formula	system	method	remark	areal density of Sc(film)–Ta(electrode) contacts [per nm²]	smallest interatomic separation between film-side Sc and electrode-side Ta [Å]	average Sc–Ta contact length (Sc in the film, Ta in the electrode) [Å]	areal density of Al(film)–Ta(electrode) contacts [per nm²]	smallest interatomic separation between film-side Al and electrode-side Ta [Å]	average Al–Ta contact length (Al in the film, Ta in the electrode) [Å]
shorted thin-film capacitor of wurtzite-structured Al₀.₆₇Sc₀.₃₃N(0001) with N-terminated TaN(111) as top and bottom electrodes	8-cation-layer film, minority cations ordered in zigzag chains, rocksalt TaN electrodes strained to the film lattice, monodomain with sharp interfaces, at the contact where P points away from the electrode	r2SCAN+rVV10	not checked against measurements; the electrode is strained by up to 5.4%; an electrode reconstructed	7.2	3.18	3.19	14.5	3.21	3.25